DFT results

Within r2SCAN, a Ga atom (bonded to 4 O; 3.12 Å from the defect) (the lower in coupling of 2 such) at an O vacancy holding one H (charge -1; as H on metal; the missing O was bonded to 2 Ga and 1 Zn; nearest metals Ga at 1.6 Å, Ga at 1.6 Å, Zn at 2.3 Å, Ga at 2.9 Å and Ga at 3.1 Å) in Ga-Zn-O in the amorphous phase (Ga:Zn at. ratio 5:1) (remark: such values missed their lab check; a learned potential made the glass; metals trap two of the electrons) is found to have a quadrupole coupling C_Q of ⁷¹Ga of -10.4 MHz and a field-gradient asymmetry η of 0.38. Ga on Si's site near the interface of amorphous SiO2 on amorphous InGaZnO4 (0.1 Å into the amorphous SiO2 from interface 1, at a site bonded to 4 O) was studied in TASK (remark: one site in one model; shallow levels aren't counted), where its stable charge with the Fermi level at the VBM of amorphous InGaZnO4 equals 0.00 e and its stable charge with the Fermi level at the CBM of amorphous InGaZnO4 equals -1 e. CH$_{3}$ adsorbed on the Al/Ni-terminated (110) surface of NiAl precovered with 3.0 Me-amd per nm² (1.64 nm² cell, Me-amd: N,N'-dimethylacetamidinate) was studied in rev-vdW-DF2, where its net Bader charge on the adsorbate equals -0.60 e, its work function change on adsorption equals -0.07 eV and its highest harmonic wavenumber of the adsorbate equals 2953 cm-1. Within RPBE//r2SCAN+rVV10, the reaction H2S(g) → SH* + H* (dissociative adsorption; SH goes to the Ga atom and H to the As atom) at two bonded surface atoms (bare Ga and bare As) on clean GaAs(111)A-2×2 (1.66 nm² cell) (remark: not checked against measurements) is found to have an adsorption energy before reaction (negative if bound) of -0.01 eV and a reaction energy (from the separated reactants to the product) of -0.14 eV.